formula & system & theory & remark & density of states at the Fermi level in cation plane 7 [per eV per cation] & density of states at the Fermi level in cation plane 8 [per eV per cation] \\
\hline
Ti(0001)/w-ZnO(0001)/Ti(0001) junction in short circuit & 8 cation planes thick, hcp Ti strained to fit the film, single domain, planes counted from the interface that the polarization points away from & r2SCAN+rVV10 & not checked against measurements; an electrode reconstructed; an interface reacted & 0.065 & 0.13 \\